Calculated properties

RPBE on rev-vdW-DF2 geometries predicts that lone lead atom on a free-standing one-layer 1H-TaS2 membrane with one vacant S column (two S atoms missing) (remark: the same calculation in r2SCAN+rVV10 missed its lab check) has a penetration transition-state energy vs. free atom of -0.16 eV and a ΔETS for passing through the sheet (ref. adatom on pristine sheet) of 2.84 eV.

r²SCAN+rVV10 gives one P atom on free-standing pristine monolayer h-BN (remark: r2SCAN+rVV10 missed the one such barrier measured; bonds of the sheet break open; the guest pulls one of the sheet's atoms from its place) an energy of the membrane-crossing transition state relative to the separated atom and sheet of 5.76 eV.

HSE06+rVV10 on r²SCAN+rVV10 geometries predicts that one Au atom on unsupported monolayer h-BN with a hole formed by removing one N and its three neighbours, its 6 rim atoms replaced with O (remark: the same calculation in r2SCAN+rVV10 missed its lab check) has a penetration transition-state energy vs. free atom of 0.87 eV and a ΔETS for passing through the sheet (ref. adatom on pristine sheet) of 1.20 eV.

RPBE on r²SCAN+rVV10 geometries predicts that single Nb atom on freestanding 1T-HfSe2 monolayer with one Se vacancy in the top Se layer (remark: the same calculation in r2SCAN+rVV10 missed its lab check; may not be converged) has a penetration transition-state energy vs. free atom of -2.35 eV.

HSE06+rVV10 on r²SCAN+rVV10 geometries gives one Cr atom on free-standing pristine monolayer 1T-PtSe2 (remark: the same calculation in r2SCAN+rVV10 missed its lab check; may not be converged) a penetration transition-state energy vs. free atom of -0.33 eV.

r²SCAN+rVV10 on rev-vdW-DF2 geometries predicts that one Bi atom on free-standing monolayer 1H-TaS2 with O in place of one S of the upper face (remark: this method missed its lab check; noisy, as this method makes the sheet falsely magnetic) has a penetration transition-state energy vs. free atom of 3.51 eV and a ΔETS for passing through the sheet (ref. adatom on pristine sheet) of 5.14 eV.

r²SCAN+rVV10 gives single Au atom on free-standing monolayer 1H-MoTe2 with one Te of the top layer substituted by O (remark: this method missed its lab check) a penetration transition-state energy vs. free atom of 0.15 eV, an ETS for penetration vs. bulk Au of 3.97 eV and a ΔETS for passing through the sheet (ref. adatom on pristine sheet) of 1.55 eV.

r²SCAN+rVV10 predicts that Re adatom on free-standing 1H-MoS2 monolayer with a θ = 21.8° 5-7 tilt GB featuring Mo-Mo bonds (remark: this method missed its lab check; the saddle is unconfirmed; a second code binds it more weakly) has a penetration transition-state energy vs. free atom of -5.42 eV.

HSE06+rVV10 on r²SCAN+rVV10 geometries predicts that isolated Fe atom on substrate-free 1T-SnS2 single layer with a cross-layer S vacancy pair on nearest-neighbour top and bottom sites (remark: the same calculation in r2SCAN+rVV10 missed its lab check) has a penetration transition-state energy vs. free atom of -2.18 eV and a ΔETS for passing through the sheet (ref. adatom on pristine sheet) of 0.81 eV.

HSE06+rVV10 on r²SCAN+rVV10 geometries gives one Ru atom on a substrate-free GaS single layer with an isolated S vacancy in the uppermost S plane (remark: the same calculation in r2SCAN+rVV10 missed its lab check; the highest hop lies on one face, not in the crossing) a penetration transition-state energy vs. free atom of -1.34 eV and a ΔETS for passing through the sheet (ref. adatom on pristine sheet) of -0.06 eV.

r²SCAN+rVV10 predicts that Al on free-standing pristine 1L 1H-WSe2 under +2% biaxial strain (tensile) (remark: this method missed its lab check; the saddle is unconfirmed) has a penetration transition-state energy vs. free atom of 0.50 eV and an ETS for penetration vs. bulk Al of 4.23 eV.

r²SCAN+rVV10 gives Ru/h-BN (one Ru atom, pristine unsupported monolayer) (remark: this method missed its lab check; the top is a crossing of two electronic states) a penetration transition-state energy vs. free atom of 4.62 eV and an ETS for penetration vs. bulk Ru of 11.29 eV.